DFT results

## β-silicon nitride [No. 176], O_{N}, N site with Si coordination number 3 and average bond distance 1.73 Å, supercell moment 0 μB for charge +1, 1 μB for charge 0
HISS results
remark: one charge is never the lowest (negative U)
generalized coordinate change ΔQ, charge states +1/0: 6.03 amu^½ Å
ΔR_max between charge states +1 and 0: 1.07 Å

## monoclinic hafnium oxide, Na_{Hf}, spin magnetic moments of 1 and 0 μB in charge states 0 and -1, respectively, metastable in charge state -1
DD-r2SCAN results
generalized coordinate change ΔQ, charge states 0/-1: 5.18 amu^½ Å
ΔR_max between charge states 0 and -1: 0.73 Å